- bond scission step Si(CH3)(OC(CH3)(CHC(CH3)(O)))(a) → SiOC(CH3)(CHC(CH3)(O))(a) + CH3(a) on the Ir(111) facet: optB88-vdW//rev-vdW-DF2 (remark: the same calculation in rev-vdW-DF2 missed its lab check) forward barrier Ea,fwd, referenced to the adsorbed reactant 1.12 eV